Computed values

compound & space group & method & result \\
\hline
cesium lithium hydride Cs$_2$LiH$_3$ & Cmcm, no. 63 & r2SCAN & splitting of the top two valence bands 0.00 eV \\
ordered Hf$_{0.5}$Ti$_{0.5}$Ni & P2$_1$/m, no. 11 & r2SCAN & EFG tensor eigenvalue V$_{zz}$ for Hf -5.82 ×10²¹ V/m²; EFG asymmetry (Hf) 0.29; Hf quadrupolar coupling constant C$_Q$ (absolute value) 474 MHz; highest nuclear quadrupole resonance frequency of hafnium 101 MHz; EFG tensor eigenvalue V$_{zz}$ for Ti 1.46 ×10²¹ V/m²; EFG asymmetry (Ti) 0.56 \\
KCsSiSeS$_2$ & C2/m, no. 12 & r2SCAN+rVV10 & electron DOS mass m$_{de}$ 1.3 m₀; conduction-band effective DOS at 300 K 3.8e+19 cm^-3; energy separation between the two lowest conduction bands 0.70 eV; effective mass (holes) 2.7 m₀; hole DOS effective mass 2.7 m₀; valence band effective density of states N$_v$ at 300 K 1.1e+20 cm^-3 \\
IrPtSn$_2$ intermetallic & P$\bar{3}$m1, no. 164 & r2SCAN & D(E$_F$) with spin-orbit interaction 0.40 per eV per atom \\
NbWNi$_{14}$ intermetallic & P4/mmm, no. 123 & r2SCAN & net magnetic moment μ 0.2 Bohr magnetons per atom \\
Ca3PdZn & P21/m & r2SCAN & 4d orbital population per Pd atom (occupied states) 9.7; centre of gravity of the occupied Pd 4d states with respect to the Fermi energy -2.87 eV; 3d orbital population per Zn atom (occupied states) 10; centre of gravity of the occupied Zn 3d states with respect to the Fermi energy -7.51 eV \\
lithium copper oxide Li$_4$CuO$_3$ & Cc, no. 9 & HSE06 & calculated band gap E$_g$ 3.1 eV \\
C$_{21}$H$_{15}$NS & P$\bar{1}$, no. 2 & r2SCAN+rVV10 shifted to the HSE06 gap & n$_∞$ 1.96; optical dielectric constant 3.83; real part of the complex refractive index at 589 nm 2.09; long-wavelength Δn 0.477; birefringence at 589 nm 0.662; constringence 7.0 \\
Ba$_6$As$_2$NBr$_3$ & C2/m, no. 12 & HSE06 & calculated band gap E$_g$ 1.8 eV \\
PbVWO6 & C2 & r2SCAN+U & mean combined spin moment of each V atom and the polarization it induces 1 Bohr magnetons \\
Mn3Sc3S8 & C2/m & r2SCAN & conduction-band effective mass 2.00 m₀ \\
MgAu$_4$ intermetallic & I4/m, no. 87 & r2SCAN & lightness in the CIE L*a*b* color space 86; a* (CIELAB colour) 5; CIELAB b* (+ yellow, − blue) 13; CIELAB chroma C* 14 \\
Ca$_3$Rh$_7$Zn$_2$ intermetallic & R$\bar{3}$m, no. 166 & r2SCAN & C$_{abs}$/V of a small sphere in water (400–700 nm) 16 μm²/μm³; C$_{abs}$/V of a small sphere in water (700–1350 nm) 3.1 μm²/μm³ \\
SbP$_2$O$_7$ & P2$_1$, no. 4 & HSE06 & size of the largest magnetic moment inside any antimony atomic sphere 0.18 Bohr magnetons \\
BaBPO5 & P3221 & r2SCAN shifted to the HSE06 gap & ordinary refractive index at 589 nm 1.66; n (E ∥ c, λ = 589 nm) 1.67 \\
palladium aluminum germanide Pd$_8$Al$_2$Ge & Immm, no. 71 & r2SCAN & 4d-projected local density of states at the Fermi level per eV per palladium atom 0.27; 3p-projected local density of states at the Fermi level per eV per aluminum atom 0.28; 4s-projected local density of states at the Fermi level per eV per germanium atom 0.092; 4p-projected local density of states at the Fermi level per eV per germanium atom 0.43 \\